Simulation summary

PBEsol run on clean Mo(110), band of the rock of CH3 bonded to three Mo (the higher in wavenumber of 2 such; one mode per cell) at the reacting site after the step OMe* → O* + CH3* (earlier: OMe is adsorbed alone), cell area 1.1 nm² (remark: not checked against measurements; the product may have lower forms) finished: infrared intensity (per cell, field normal to the surface) = 0.0 km/mol
r2SCAN+rVV10 run on α-cristobalite SiO2(101) slab bearing 4.9 single silanols (≡Si-OH) per square nanometer of surface, band of the Si-O stretch of OH bonded to La and Si (mixed with the motion of the slab's own bonds; the higher in wavenumber of 2 such; one mode per cell) at the reacting site after the step La-O-H* + HfCl4 → La-O-HfCl3* + HCl (earlier: LaCp3 binds at O-H and loses Cp as CpH, then H2O replaces the grafted group's Cp with OH, releasing CpH (twice)), cell area 1.6 nm² (remark: not checked against measurements; the product may have lower forms) finished: infrared intensity (per cell, field normal to the surface) = 61 km/mol
rev-vdW-DF2 run on H-saturated Si(100)-2×1 (two H per dimer, one on each Si), band of the B-B stretch of BH2 bonded to B (mixed with the skeletal bend at Si bonded to B and three Si; one mode per cell) at the reacting site after the step Si-H* + B2H6 → Si-B2H5* + H2, cell area 1.2 nm² (remark: not checked against measurements; the product may have lower forms) finished: infrared intensity (per cell, field normal to the surface) = 0.5 km/mol
PBEsol run on bare amorphous InGaZnO4, band of the Ga-C stretch of CH3 bonded to Ga (one mode per cell) at the reacting site before the step AlMe2* → AlMe* + Me* (earlier: AlMe3 monomer dissociates at its bond to Me), 1.2 nm² cell (remark: not checked against measurements; one small patch, and a learned potential made the glass) finished: infrared intensity (per cell, field normal to the surface) = 4.3 km/mol
PBEsol run on β-Si3N4(0001) covered with NH2 (6.0 nm⁻²) and NH (6.0 nm⁻²), band of the Si-N stretch of NH2 bonded to Si (mixed with the motion of the slab's own bonds; 5 modes per cell) at the reacting site before the step Mo(CO)6 → Mo(CO)5* + CO, cell area 1.5 nm² (remark: not checked against measurements) finished: infrared intensity (per cell, field normal to the surface) = 81 km/mol
rev-vdW-DF2 run on bare GaN(10-10), band of the umbrella of CH3 bonded to Si (3 modes per cell) at the reacting site after the step SiMe3(NMe2) → SiMe3* + NMe2*, 1.0 nm² cell (remark: not checked against measurements; the product may have lower forms) finished: infrared intensity (per cell, field normal to the surface) = 20 km/mol
rev-vdW-DF2 run on Ru(0001) + 1/4 ML O (hcp hollows, 2×2), band of the umbrella of CH3 bonded to C (mixed with the scissor of CH2 bonded to C and two Ru; 2 modes per cell) at the reacting site after the step ZnEt2 → ZnEt* + Et*, cell area 1.0 nm² (remark: not checked against measurements; the product may have lower forms) finished: infrared intensity (per cell, field normal to the surface) = 3.0 km/mol
r2SCAN+rVV10 run on surface-hydroxylated α-Al2O3(0001) with bridge-bonded OH at an areal density of 15.3 nm⁻², band of the symmetric N-C stretch of CH3 bonded to N (mixed with the bend of OH bonded to two Al; rock of CH3 bonded to N; one mode per cell) at the reacting site after the step O-H* + SiMe2(NMe2)2 → O-SiMe2(NMe2)* + HNMe2, cell area 1.4 nm² (remark: not checked against measurements; the product may have lower forms) finished: infrared intensity (per cell, field normal to the surface) = 15 km/mol